Simulation summary

According to transition-state theory on optB88-vdW//r²SCAN+rVV10 (no better than guessing on published processes), the initial uptake of dicarbonyl(cyclopentadienyl)(ethyl)ruthenium after the inhibitor acetic acid (100 Pa; a full layer wherever it stays) on bare Ru(0001) versus methylated amorphous SiO$_2$ (a model of SiOCH), with 2.8 Si-CH$_3$ and 1.4 OH per nm² (10 Pa precursor partial pressure) (remark: r2SCAN+rVV10 missed its lab check on sticking probabilities; first steps on ideal surfaces, not a film's selectivity; one patch of a glass that a learned potential made; the slab may have a lower form; this approach missed its lab check on selectivity; uptake on Ru(0001) is rough) has a base-10 logarithm of the uptake rate on Ru(0001) relative to SiOCH at 150 °C of -14.9, a base-10 logarithm of the uptake rate on Ru(0001) relative to SiOCH at 250 °C of -13.3 and a base-10 logarithm of the uptake rate on Ru(0001) relative to SiOCH at 350 °C of -12.2.